Computed values

We ran r2SCAN+SOC on a neutral missing Zr atom (3-fold site) in Zr4InN3 in P6_3/mmc (48-site supercell, all Δμ = 0 relative to the elemental phases) and found that its defect formation enthalpy ΔHf is 3.10 eV.

When a neutral missing Cr atom (site 1 of 2) in Cr4BiSe8 in R-3m (26-site supercell, all Δμ = 0 relative to the elemental phases) is calculated with DFT (PBEsol), the defect formation enthalpy ΔHf is 0.16 eV.

We ran PET-OMat-S+D3(BJ) (machine-learned potential) on Mg4NiB15 in Cm (close dopant pair) (remark: doubtful: the cells may differ in a second way, such as a distortion that only some of them made, so their differences needn't come from the stated change) and found that its defect–defect interaction energy (negative if attractive) is 0.003 eV.

When Mo2P in I4/mcm is calculated with mBEEF, the calculated Eg is 0.00 eV.

We ran DFT (PBEsol) on Pb2Ti4O9Cl2 in C2/m and found that its average volume per atom is 14.5 A^3/atom.

We ran DFT (PBEsol) on the (010) CuHgO2 surface in C2/m (film thickness 4.5 Å) and found that its largest local magnetic moment (spin contribution) is 0.239 μ_B.

When a neutral missing Mo atom (site 6 of 6) in TiNbMo14 in Cmmm (32-site supercell, all Δμ = 0 relative to the elemental phases) is calculated with PET-OMAD-S (machine-learned potential), the defect formation enthalpy ΔHf is 3.00 eV.

When V2Pd3Au3 in Fmmm is calculated with SevenNet-0 (machine-learned potential), the K0 is 153 GPa.

We ran PET-OMat-S+D3(BJ) (machine-learned potential) on MgMn2O8 in P-3m1 and found that its average volume per atom is 14.1 A^3/atom.

We ran SOGGA11 on neutral interstitial F in RaFeTeO6 in P312 (27-atom supercell) (remark: doubtful) and found that its calculated maximum bandgap in the neighbourhood of the Fermi energy is 0.393 eV.

We ran r2SCAN meta-GGA on Ga substituting for Sn in LaRhSn in P31m (1 in 9) and found that its density of states within about 0.4 eV of the Fermi energy is 0.590 states/eV per atom.

When the (100) Hf4CN surface in I4_1md (film thickness 7.5 Å) is calculated with r2SCAN meta-GGA, the surface energy σ is 2.43 J/m².

We ran r2SCAN meta-GGA on a substitutional Ti impurity at the Ta site (next to 7 Mo and 7 Ta) in Ta3Mo2 in R-3m (site fraction 1/21) and found that its substitution energy is 0.19 eV.

We ran BEEF-vdW on CuV2F12 in P-1 and found that its net magnetization is 0.07 μ_B/atom.

When Bi3Te4 in R-3m is calculated with rev-vdW-DF2 (remark: doubtful), the density of states within about 0.2 eV of the Fermi energy is 0.513 states/eV per atom.

When MnPtS4 in P2/m is calculated with DFT-LDA, the net magnetization is 0.49 μ_B/atom.

When a substitutional Mg impurity at the Ti site (next to 1 Al, 12 Fe and 3 Ti) in Ti3Fe8Al in P3m1 (site fraction 1/9) is calculated with optPBE-vdW (remark: doubtful: it includes the strain energy of another functional's geometry), the substitution energy is 1.12 eV.

When a neutral H interstitial in Y2ZrPd9 in P4/mmm (24-atom cell) is calculated with r2SCAN meta-GGA, the density of states within about 0.4 eV of the Fermi energy is 0.217 states/eV per atom.

We ran MACE-MPA-0 (machine-learned potential) on La3Zn8GaIn3 in P1 (close dopant pair) and found that its defect–defect interaction energy (negative if attractive) is 0.076 eV.

We ran r2SCAN meta-GGA on a neutral Ta-on-Hf antisite in HfTa3C4 in Cmmm (32-site supercell, all Δμ = 0 relative to the elemental phases) and found that its defect formation enthalpy ΔHf is 1.02 eV.

When a substitutional P impurity at the N site in Sr3MnN3 in P6_3/m (site fraction 1/12) is calculated with WC (remark: doubtful: it includes the strain energy of another functional's geometry), the substitution energy is 1.46 eV.

We ran DFT (PBEsol) on InGa3Al4Sb8 in C2 and found that its average volume per atom is 29.7 A^3/atom.

We ran DFT (PBEsol) on W2Ta5Mo in P4/mmm and found that its average volume per atom is 16.8 A^3/atom.

We ran DFT-LDA on a substitutional Zr impurity at the In site in A15 Nb3In (site fraction 1/8) (remark: doubtful: it includes the strain energy of another functional's geometry) and found that its substitution energy is -0.07 eV.